{"formula": "2H-MoSe2 (P63/mmc) with a substitutional Fe_Mo density of 6.7×10²⁰ cm⁻³ (4.17% of the Mo sublattice)", "case": "bulk layered material, dopants in the neutral charge state, periodically repeated, pristine-host r2SCAN+rVV10 cell, C2v (mm2) point symmetry at the dopant site, without SOC", "xc": "LAK on r2SCAN+rVV10 geometries", "remark": "not checked against measurements; another form is close in energy, and other methods may prefer it", "share of the conduction band edge on Fe [%]": 8.0, "spin splitting of the conduction band edge (minority minus majority) [eV]": -0.053}